DFT results

We ran HSEsol on the TiSi$_{3}$C$_{4}$(010) surface (Cm) (4.7-Å-thick slab) and found that its computed energy gap is 0.83 eV.
When neutral Li in an interstitial position (Li$_{i}$) in Pt$_{5}$S$_{3}$Se$_{6}$Te (P3m1) (calculated in a cell of 45 atoms) is calculated with rVV10, the density of states within about 0.4 eV of the Fermi energy is 0.321 states/eV per atom.
We ran MEAM (force field) on CuZr$_{8}$ (I4/mmm) and found that its Voigt–Reuss–Hill shear modulus is 37.51 GPa, its VRH-averaged elastic modulus E is 99.64 GPa, its C11 is 161.8 GPa, its C12 is 49.73 GPa, its C13 is 79.50 GPa and its C33 is 129.0 GPa.
We ran r2SCAN+D3(BJ) on F substituting for O (site 5 of 12) in RbHSeO4 (P1) (4.17% F) and found that its net spin magnetization integrated over the cell is 1 Bohr magnetons and its highest spin moment of any atom is 0.234 Bohr magnetons.
We ran BEEF-vdW on ZnBeTeS (Cm) and found that its electron effective mass is 0.21 m_e.
When the (110) surface of Pb3Sn2S3Se2 (I4mm) (8.9 Å film) is calculated with PET-MAD-S 1.6 (machine-learned potential), the γ$_{surf}$ is 0.27 J/m2.
We ran r2SCAN+SOC on the PtZr$_{2}$Ge$_{2}$(100) surface (P4/mbm) (13.1-Å-thick slab) (remark: doubtful: it includes the strain energy of another functional's geometry) and found that its γ$_{surf}$ is 1.63 J/m2.
We ran DFT-PBEsol on InHg$_{2}$AgS$_{4}$ (I-42m) and found that its cell volume per atom is 24.7 Å^3/atom.
When AlInS$_{2}$ (Ima2) is calculated with PET-MAD-S 1.6 (machine-learned potential), the Voigt–Reuss–Hill shear modulus is 21.01 GPa, the VRH-averaged elastic modulus E is 52.46 GPa, the ν (Hill average) is 0.248, the polycrystalline longitudinal sound velocity is 4.213 km/s, the speed of sound (shear waves, polycrystal) is 2.438 km/s and the Debye temperature from elastic constants is 278.6 K.
When a film, in (101) orientation, of InZn$_{2}$Hf$_{3}$ (thickness ≈ 12 Å, indexed as {301} in the underlying tetragonal cell, Cu substituted for the outermost Zn) is calculated with DFT-PBEsol, the work function φ is 4.11 eV.
We ran DFT-r2SCAN on the ZnCdBa$_{2}$O$_{2}$S$_{2}$(11-20) surface (P3m1) (4.1-Å-thick slab) and found that its γ$_{surf}$ is 0.49 J/m2.
When a neutral Cu-on-Ni antisite (CuNi) in Cu$_{4}$Ag$_{2}$Ni (I4mm) (calculated in a cell of 35 atoms) is calculated with HISS, the density of states within about 0.4 eV of the Fermi energy is 0.223 states/eV per atom.
When Ti (C2/m) is calculated with LDA (VWN), the density of states within about 0.4 eV of the Fermi energy is 1.525 states/eV per atom.
We ran r2SCAN+SOC on the (101) surface of PtCuGa4 (P4/mmm) (6.7 Å film) (remark: doubtful) and found that its work function φ is 4.36 eV.
When the (100) surface of TlCuBiCl6 (C2) (3.5 Å film) is calculated with DFT-PBEsol, the γ$_{surf}$ is 0.17 J/m2.
We ran vdW-DF3-opt1 on a Bi atom occupying a Pt lattice site (BiPt) in alpha-Pt$_{2}$Si (1/32 substitution) and found that its density of states within about 0.4 eV of the Fermi energy is 0.328 states/eV per atom.
We ran DFT (LDA) on a F atom occupying an O lattice site (FO) in Fe$_{2}$O$_{3}$ (R-3c) (doped with 4.17% fluorine) and found that its density of states within about 0.4 eV of the Fermi energy is 1.224 states/eV per atom, its spin polarization around the Fermi energy is -26.97 % and its highest spin moment of any atom is 3.404 Bohr magnetons.
We ran vdW-DF3-opt2 on AuF2 (Cmce) and found that its density of states within about 0.4 eV of the Fermi energy is 0.437 states/eV per atom.
When the PtCuSb(110) surface (Cmce) (9.8-Å-thick slab) is calculated with DFT-PBEsol, the work function φ is 4.64 eV.
When a film, in (11-20) orientation, of Ga$_{2}$Ir$_{2}$ScMg (around 9 angstroms thick, outermost gallium swapped out for germanium) is calculated with vdW-DF-cx (remark: doubtful), the density of states within about 0.2 eV of the Fermi energy is 0.462 states/eV per atom.
When the AuAsO$_{3}$(100) surface (C2/m) (7.3-Å-thick slab) is calculated with DFT-r2SCAN, the mean distance to the closest neighbouring atom is 1.846 Å, the film thickness (nucleus to nucleus) is 6.375 Å and the shortest nearest-neighbor distance is 1.684 Å.
When Ni$_{7}$Ge$_{2}$Si (I4/mmm) is calculated with HISS, the computed energy gap is 0.00 eV.
We ran DFT-r2SCAN on AlLa$_{2}$Si (Pmc2$_{1}$) and found that its density of states within about 0.2 eV of the Fermi energy is 0.920 states/eV per atom.
We ran DFT-PBEsol on the InBP$_{2}$(11-20) surface (R3m) (7.3-Å-thick slab) and found that its E$_{vac}$ − E$_{CBM}$ is 4.33 eV.